formula  space group  case  theory  remark  result  experimental value
Co1 Ge3 O8 Rb1  C2, #5  -  PBE+U  -  magnetic moment 0.00 Bohr magnetons per atom  -
Pb1 Se5 Zn4  I4/mmm, #139  P = 1.5 GPa  DFT (PBE)  -  computed energy band gap 0.00 eV  -
Cr2WMoS8  P3m1  -  r2SCAN+rVV10  doubtful: the gap is so narrow that the bands may be inverted  m<sub>h</sub>* (harmonic average over directions) 1.087 m_e  -
TiO<sub>2</sub> (titanium dioxide)  Fm-3m, #225  cell parameters taken from HfO<sub>2</sub>  DFT-LDA  -  m<sub>h</sub>* (harmonic average over directions) 0.572 m_e  unstrained TiO2 (anatase, I41/amd): hole mass 0.8 m_e (298 K)
Sc2RuFeO6  R3  -  CHGNet 0.3.0 (machine-learned potential)  -  polycrystalline shear modulus in the Voigt-Reuss-Hill approximation 34.03 GPa; modulus of elasticity (Hill average) 93.60 GPa; elastic constant C<sub>11</sub> 182.9 GPa; elastic constant C<sub>12</sub> 115.0 GPa; elastic constant C<sub>13</sub> 98.88 GPa; elastic constant C<sub>33</sub> 147.5 GPa  -
C1 Ga1 Y3  Pm-3m, #221  -  DFT (PBEsol)  -  E<sub>form</sub> -0.52 eV/atom  -
Al1 Ga1 O6 Y2  R3, #146  -  DFT (PBEsol)  doubtful  m<sub>h</sub>* (harmonic average over directions) 1.099 m_e  -
SnP  P-3m1  -  r2SCAN+D3(BJ)  doubtful: it includes the strain energy of another functional's geometry  relative energy vs. the I4mm polymorph 43.88 meV/atom  -